Calculated properties

compound & symmetry & functional & result \\
\hline
PuSbSe & No. 129 & r2SCAN+rVV10 & mean Bader basin volume (Pu) 21.1 Å³; mean Bader basin volume (Sb) 27.4 Å³; mean Bader basin volume (Se) 28.7 Å³ \\
Mg3Ir4Si & I4/mmm & r2SCAN meta-GGA & colour CIELAB (L*) 75; colour CIELAB (a*) -3; colour CIELAB (b*) 1; colour CIELAB (C*) 4 \\